First-principles data

When NV⁻ in 3C-SiC with back C at (−1.7, −0.3, 0)% strain is calculated with r2SCAN energies of spin-polarised determinants, the energy of the singlet state above the triplet is 0.13 eV.